Computed values

DFT-HSE06 gives an O vacancy with added N near the interface of amorphous HfO2 on amorphous InGa3Zn2O8 (1.0 Å into the amorphous HfO2 from interface 1) (remark: one site in one model) a spin-only total magnetic moment of the supercell, charge state +1 of 0.00 μB, a d_min of the N atom (bond to O, q = +1) of 1.524 angstrom and an IAO partial charge on N (charge state +1) of -0.69 e.
optB88-vdW//r²SCAN+rVV10 gives the reaction O-H* + Ru(EtCp)2 → O-Ru(EtCp)* + EtCpH (Ru(EtCp)2 = bis(ethylcyclopentadienyl)ruthenium) at a full inhibitor layer of trimethoxy(propyl)silane (bound by Si(nPr)(OMe)3 + H* → SiC5H13O2* + CH4O; 2.3 per nm²) on hydroxylated m-ZrO2(-111) with 4.5 × 10¹⁴ bridging OH/cm² (1.33 nm² surface unit cell) (remark: not checked against measurements; from a constrained structure, not a true saddle) a TS energy relative to separated reactants of 3.89 eV, an activation barrier from the adsorbed state of 4.71 eV and a ΔE_TS = E_TS(with inhibitor) − E_TS(without inhibitor), best site on each surface of 3.36 eV.
scalar-relativistic r²SCAN predicts that an isolated Na⁰–In⁰ atom pair (lowest-energy spin-unrestricted solution found) has a net unpaired electron count at an internuclear distance of 1.8 Å of 2, a net unpaired electron count at an internuclear distance of 2 Å of 2, a net unpaired electron count at an internuclear distance of 2.2 Å of 2, a net unpaired electron count at an internuclear distance of 2.4 Å of 2 and a net unpaired electron count at an internuclear distance of 2.6 Å of 2.
HSE06-D3(BJ)//r²SCAN+rVV10 predicts that the reaction SiCl2(g) + H* → SiHCl2* (insertion in a surface bond) at a surface Si atom on strained Si(001)-2x1:H (+1.5% in-plane, negative for compression) (surface cell area 2.44 nm²) (remark: not checked against measurements) has an activation energy from the adsorbed state of 0.76 eV, a transition state energy with respect to the isolated reactants of -0.20 eV, a reverse activation barrier E_a(rev) of 1.99 eV and an effective energy barrier (largest climb from any state to any later state on the path) of 0.76 eV.
rev-vdW-DF2 gives the splitting of adsorbed SiHBr into adsorbed SiH and one bromine adatom on the silicon-terminated (210) face of TiSi (axis lengths b < c < a) (remark: this method missed its lab check) a reaction barrier measured from the adsorbed reactant of 0.18 eV.
DFT-PBEsol gives AlN in the NaCl (B1) structure containing 25% erbium on the metal sites (zero stress, one Al36Er12N48 special quasirandom structure (SQS)) (remark: not checked against measurements) an a-axis length of 4.302 angstrom.
LAK on r²SCAN geometries gives a Zn atom (bonded to 4 O at 1.91 to 2.04 Å) in non-crystalline In–Ga–Zn oxide with [In]:[Ga]:[Zn] = 1:3:6 (undefected host, quenched structure no. 1) (remark: such values missed their lab check; a learned potential made the glass) a C_Q(⁶⁷Zn) of 19.5 MHz.
RPBE//rev-vdW-DF2 predicts that cyclo[C(CH2CH3)(SiCl2)CHCHCHCH]* → EtCp* + SiCl2* on Ni/Si-terminated NiSi(111) (remark: a lower path, on which other bonds change too, may exist; a much lower path may exist) has a reaction barrier measured from the adsorbed reactant of 1.62 eV.
DFT-HSE06 gives a Ti vacancy in a stack of monoclinic ZrO2(010) between TiN(001) electrodes with 5.5 more O per nm² (interface 1, electrode-side interfacial plane, coordination 5 N + 1 O, 9.2×10^13 cm^-2) (remark: one site in one model; only its sign was checked against measurements) a shift in electron barrier height (positive if the EWF increases) of -0.02 eV.
ωB97M-V//ωB97X-D3(BJ) predicts that the GeF2 + OH⁺ product channel in the gas-phase dissociation of GeF2(OH)⁺ (remark: not checked against measurements) has a dissociation energy at 0 K of 5.57 eV.
HSE06 on r²SCAN geometries gives nickel interstitial in hydrogenated SiCN glass, 39 at.% hydrogen (charge state 0, ground-state site in each structural model, averaged over models) (remark: not checked against measurements; the glass is a bond-switching model) a solution energy (atomic Ni reference) of -2.18 eV.
rev-vdW-DF2 gives an atomic Cl overlayer on CsCl-type RuSi(110) terminated by both Ru and Si (0.97 nm² surface supercell) a φ (coverage 8.2 nm⁻²) of 6.13 eV, an average QTAIM (Bader) charge per adsorbate at 8.2 nm⁻² of -0.56 e, a φ (coverage 9.3 nm⁻²) of 5.95 eV, an average QTAIM (Bader) charge per adsorbate at 9.3 nm⁻² of -0.56 e, a φ (coverage 10.3 nm⁻²) of 5.96 eV and an average QTAIM (Bader) charge per adsorbate at 10.3 nm⁻² of -0.56 e.
PBEsol on r²SCAN+rVV10 geometries predicts that an isolated slab of 6 cation layers cut parallel to the (001) plane of β-Ga2O3 (space group C2/m) (Miller indices referred to a 12.2 × 3.0 × 5.8 Å cell, 2×1 surface cell, 5 H2O adsorbed per 37 Å² cell on each surface) (remark: the same calculation in r2SCAN+rVV10 missed its lab check) has a γ_surf (mean of both faces, relative to the crystal and free H2O at 0 K) of -1.22 J/m^2 and a mean H2O uptake energy per molecule, relative to the adsorbate-free film (negative if downhill) of -1.227 eV.
r²SCAN with semicore states gives an O atom (bonded to 1 In and 4 Zn at 1.96 to 2.44 Å) in amorphous indium-zinc oxide (1:3 In:Zn) (undefected host, quenched structure no. 2) (remark: such values missed their lab check; a learned potential made the glass) a ¹⁷O quadrupole coupling constant (C_Q) of -1.90 MHz.
rev-vdW-DF2 predicts that solid C2H8Br2Si2 (SMILES Br[SiH2]CC[SiH2]Br) (molecular crystal, space group Pbca, Z = 4) has a crystal density of 2.105 g/cm^3, a smallest of the lattice parameters a, b and c of 7.957 angstrom, a second-shortest cell length of 9.875 angstrom, a lattice constant along the longest cell axis of 9.960 angstrom and a lowest optical phonon frequency ω_opt(Γ) of 27 1/cm.
r²SCAN+rVV10 gives the reaction Si* + F* + HNMe2(g) → Si(NMe2)* + HF(g) at a top Si atom (originally bonded to 3 N and 1 F) on Si3N4(0001) (beta phase) with surface concentrations of 6.0 × 10¹⁴ F/cm² and 6.0 × 10¹⁴ NH/cm² (surface unit cell of 1.50 nm²) (remark: not checked against measurements) a reaction energy ΔE for taking up the ligand of 0.99 eV.